First-principles data

Task: estimate the PBEsol result for a (11-20)-oriented film of Sn2AgPd (thickness of about 10 Å, with substitution of the outermost Sn by Ga).
Answer: work function φ 4.30 eV

Q: What does r²SCAN give for AgGe2P3 (Cc, no. 9)?
A: The E_f is -0.01 eV per atom.

Q: What does r²SCAN give for a neutral oxygen monovacancy (site 2 of 2) in Fe3LaBa2O9 (P-3m1, no. 164) (45-atom host supercell)?
A: The average DOS within approximately ±0.4 eV of the Fermi level is 0.224 states/eV per atom, the spin polarisation of the electronic states near the Fermi level is -27.79 %, the cell spin magnetic moment is 38.74 μ_B and the largest local spin magnetic moment μ_spin is 3.760 μ_B.

Task: estimate the HSE06+SOC result for Bi2Si3O9 (P6_3/m, no. 176).
Answer: calculated maximum gap around the Fermi energy 4.899 eV and calculated gap between the highest occupied and lowest unoccupied levels 4.899 eV

Task: estimate the SevenNet-0 (machine-learned potential) result for Al5NiPt2CuCo (Amm2, no. 38) (remark: doubtful: it relaxed to a cell whose proportions differ from the given one's by over 8%).
Answer: E_f -0.70 eV per atom

Q: What does HSE06+D3 give for TaOI2 (C2/m) (remark: doubtful)?
A: The harmonic mean of the directional hole effective masses is 1.261 mₑ.

Task: estimate the r²SCAN result for a (001) film of Ba2CuP2O8 (about 13 Å thick, with S for the outermost O).
Answer: EA 6.43 eV

Q: What does LDA give for a neutral antimony monovacancy (site 3 of 7) in Ga4In3Sb7 (P1, no. 1) (relative to the pure elements, supercell of 28 atoms) (remark: doubtful: it includes the strain energy of another functional's geometry)?
A: The formation enthalpy is 2.58 eV.

Q: What does r²SCAN give for nitrogen on the oxygen site in W4BaO12 (Im-3m, no. 229) (1-in-24 replacement) (remark: doubtful)?
A: The substitutional energy is 3.58 eV.

Q: What does r²SCAN+SOC give for a Mo3V2Ta3(010) slab (Immm, no. 71) (thickness t = 11.2 Å) (remark: doubtful: it includes the strain energy of another functional's geometry)?
A: The surface energy is 2.82 J/m².

Task: estimate the vdW-DF-C09 result for copper on the chromium site in CrMo3WC5 (Amm2, no. 38) (1-in-5 replacement).
Answer: average DOS within approximately ±0.4 eV of the Fermi level 0.294 states/eV per atom

Task: estimate the BEEF-vdW result for sulfur on the oxygen site in double perovskite ScBa2SbO6 (1-in-24 replacement) (remark: doubtful: it includes the strain energy of another functional's geometry).
Answer: substitutional energy 3.95 eV

Task: estimate the r²SCAN result for Ag3Au5Sn8 (C2/m).
Answer: average DOS within approximately ±0.4 eV of the Fermi level 0.335 states/eV per atom and enthalpy of mixing ΔH_mix from the P63/mmc end members AuSn and AgSn -10.23 meV/atom

Task: estimate the LDA result for Cr6W7 (R-3m, no. 166).
Answer: average DOS within approximately ±0.4 eV of the Fermi level 1.036 states/eV per atom

Task: estimate the SCAN result for Cd3ZnSTe3 (R3m, no. 160) (remark: doubtful: it includes the strain energy of another functional's geometry).
Answer: E_f -0.52 eV per atom

Task: estimate the PBEsol result for a CsI4(001) slab (P2_1/c, no. 14) (thickness t = 10.2 Å).
Answer: calculated direct gap Eg,dir 1.816 eV

Q: What does LDA give for NiCo2Fe (R3m, no. 160) (remark: doubtful: it includes the strain energy of another functional's geometry)?
A: The E_f is 0.04 eV per atom.

Q: What does HSE06 give for PdCuNa2K2S4 (Cm, no. 8)?
A: The calculated band gap is 0.00 eV.

Task: estimate the HSE06 result for a ZnCu2Mg4(0001) slab (R-3m, no. 166) (thickness t = 21.1 Å).
Answer: calculated band gap 0.00 eV

Q: What does HSE03 give for TiTaSi (P4/mbm, no. 127)?
A: The mean atomic volume is 15.6 Å^3/atom.

Q: What does LDA give for chlorine on the sulfur site in AlGaCu2S4 (I-42m, no. 121) (1-in-16 replacement) (remark: doubtful)?
A: The cell spin magnetic moment is 0.091 μ_B and the largest local spin magnetic moment μ_spin is 0.043 μ_B.

Q: What does sX-LDA give for WO3 (P4/nmm)?
A: The calculated maximum gap around the Fermi energy is 1.351 eV and the calculated gap between the highest occupied and lowest unoccupied levels is 1.351 eV.
Measurements on WO3 (phase not stated) find a band gap of 2.7 eV (indirect, approximate).

Q: What does HSE06 give for Cs2Ca2PSb (P4mm)?
A: The mean atomic volume is 39.4 Å^3/atom.

Task: estimate the r²SCAN result for chromium on the iron site in Ir4FeY2P3 (P-4m2, no. 115) (1-in-4 replacement).
Answer: unit-cell edge length a 4.031 Å, lattice constant c 9.876 Å, mean dopant–neighbour distance over the 4 closest atoms 2.393 Å and volume change per atom -0.031 %

Task: estimate the r²SCAN result for Rb3TeF (Pm-3m, no. 221).
Answer: bulk modulus B 21 GPa

Q: What does MGGAC give for Co2NbSc (P4/mmm, no. 123)?
A: The magnetic moment is 0.54 Bohr magnetons per atom.

Q: What does r²SCAN give for a ScY3C2Se2(11-20) slab (P3m1, no. 156) (thickness t = 3.7 Å)?
A: The surface energy is 1.02 J/m².

Q: What does LDA give for a neutral native selenium interstitial in Zn5S2SeTe2 (Cm, no. 8) (30-atom host supercell)?
A: The calculated maximum gap around the Fermi energy is 0.988 eV and the calculated gap between the highest occupied and lowest unoccupied levels is 0.988 eV.

Task: estimate the r²SCAN0 result for Ga4BP5 (I-4m2, no. 119).
Answer: calculated maximum gap around the Fermi energy 2.133 eV and calculated gap between the highest occupied and lowest unoccupied levels 2.133 eV

Q: What does PBEsol give for CrRuIrGa (F-43m) (remark: not the ground state)?
A: The average DOS within approximately ±0.2 eV of the Fermi level is 0.433 states/eV per atom, the mean Fermi velocity ⟨vF⟩ is 1.400 10⁵ m/s, the spin polarisation of the electronic states near the Fermi level is 90.01 %, the isotropic shear modulus μ (Hill approximation) is 122.0 GPa, the Young's modulus (Voigt–Reuss–Hill average) is 316.6 GPa and the stiffness matrix element C11 is 372.6 GPa.

Task: estimate the mBEEF result for the (11-20) surface of HgZnS2 (R3m) (7.9 Å film).
Answer: EA 4.50 eV

Task: estimate the HSE06 result for an ordered Ba0.5Sr0.25Ca0.25(110) slab (P4mm, no. 99) (thickness t = 10.1 Å).
Answer: calculated band gap 0.00 eV